DFT results

At the HSE06 hybrid DFT level, the magnesium–nitrogen complex (Mg_Hf–N_O) in baddeleyite-type hafnium oxide (charge 0, spin 1/2, on the O site with 3 Hf at a mean 2.08 Å, about C1 symmetry, nucleus: Hf with 7 O at 2.05 to 2.25 Å, 3.02 Å from the atom with the most spin) (remark: the isotropic part lacks core polarization) shows an isotropic hyperfine coupling constant of ¹⁷⁷Hf of 21.8 MHz and a ¹⁷⁷Hf anisotropic hyperfine parameter b (A∥ = a + 2b) of 2.25 MHz.